| Formula | Space group | Method | Enthalpy of formation [eV atom⁻¹] |
|---|---|---|---|
| Fr2CsBiH2F4 | I4/mmm | r²SCAN | -1.82 |